Calculated properties

With HSE06, we obtain for a nearest-neighbor V$_\text{Ga}$–Sn$_\text{Ga}$ pair in alpha-gallium nitride (charge +1, spin 3/2, about Cs symmetry, nucleus: Ga with 4 N at 1.93 to 1.95 Å, 1.93 Å from the atom with the most spin, mean of 2 alike, the lower in isotropic coupling's size of 2 such) (remark: the ground state is unsure) a ⁶⁹Ga quadrupolar coupling constant C$_Q$ of 11.1 MHz, an EFG asymmetry (V$_{xx}$ − V$_{yy}$)/V$_{zz}$ of 0.18, a local spin population from Voronoi analysis of -0.005 electrons, a spin-up minus spin-down s occupation in the atom's PAW sphere of -0.006 electrons, a p contribution to the site's PAW-sphere spin magnetisation of -0.011 electrons and a N$_d$↑ − N$_d$↓ in the atom's PAW sphere of 0.009 electrons.
With DD-PBE0 on HSE06 geometries, we obtain for Be on Ga's site next to C on O's site in β-Ga2O3 in C2/m (charge 0, spin 1/2, on the Ga site with 4 O at a mean 1.84 Å and the O site with 3 Ga at a mean 1.87 Å, about C1 symmetry, nucleus: Ga with 4 O at 1.81 to 2.01 Å, 2.83 Å from the atom with the most spin) (remark: this charge is never the stable one) a ⁶⁹Ga quadrupolar coupling constant C$_Q$ of 49.9 MHz and a local spin population from Voronoi analysis of 0.013 electrons.